Calculated properties

Hf6RuSb2 (P-62m), partner: Mg(0001); r²SCAN+rVV10; r2SCAN+rVV10 work of adhesion Wad with Mg(0001) 2.25 J m⁻²; adhesion-to-cohesion ratio for contact with magnesium (0001) at the r²SCAN-rVV10 level 1.59
orthorhombic BaTiO3(010)/Na2HgO2(001) stack; r²SCAN+rVV10; ideal work of separation (W_sep) 0.515 J m⁻²; shortest interfacial contact distance 2.21 angstrom; interface dipole Δ 1.27 eV
P4/nmm LaOCl(001) on Fm-3m SrS(100), fit 2; r²SCAN+rVV10; ideal work of separation (W_sep) 0.274 J m⁻²; shortest interfacial contact distance 3.22 angstrom; interface dipole Δ 0.126 eV
CaO2(001)/tetragonal ZrO2(001) stack; r²SCAN+rVV10; ideal work of separation (W_sep) 0.641 J m⁻²; shortest interfacial contact distance 2.18 angstrom; interface dipole Δ -1.21 eV
RuO2(110)/single-layer WSSe (S side down); r²SCAN+rVV10 with HSE06 band edges (remark: this method failed a lab check: a barrier's change between two contacts, against spectra); electron Schottky barrier 1.38 eV; hole Schottky barrier 0.546 eV
SrNiF6(11-20)/InGaSb2(001) [zincblende (100)] stack; r²SCAN+rVV10; ideal work of separation (W_sep) 1.54 J m⁻²; shortest interfacial contact distance 1.85 angstrom; interface dipole Δ 3.08 eV
BAs(111)B with a LaPb3(111) overlayer; r²SCAN+rVV10 with HSE06 band edges (remark: this method failed a lab check: a barrier's change between two metals on one substrate); electron Schottky barrier 1.53 eV; hole Schottky barrier 0.220 eV
vertical Mo0.5W0.5S2/WSeS heterostructure of monolayers; HSE06 with r²SCAN's spin-orbit shift; calculated band gap of the bottom layer 1.90 eV; calculated band gap of the top layer 2.05 eV
Hf(10-10)/BAs(110) stack; r²SCAN+rVV10; shortest interfacial contact distance 2.32 angstrom; interface dipole Δ -0.738 eV
vertical TeO2/In2Se3-oct heterostructure of monolayers; r²SCAN+rVV10 with HSE06 band edges (remark: this method failed a lab check: barrier for holes); Ev(bottom layer) - Ev(top layer) -0.287 eV
Ta2CoB3 (P6/mmm); r2SCAN; calculated density 12.30 g/cm3; energy above the lowest-energy combination of other phases 149 meV per atom; E_coh per atom 7.10 eV/atom; total DOS at the Fermi energy 0.48 per eV per atom
I-4 Ni3P(110) on Pm-3m BaZrO3(100); r²SCAN+rVV10 with HSE06 band edges (remark: this method failed a lab check: a barrier's change between two metals on one substrate); electron Schottky barrier 1.46 eV; hole Schottky barrier 3.22 eV